Ta solute at the (11-22)[1-100] STGB in hcp Ru, 1.06 solute atoms per nm² by PBEsol (remark: the same calculation in r2SCAN missed its lab check) -> lowest segregation energy E_seg,min with respect to the most stable solute site in bulk Ru (negative if bound) -0.37 eV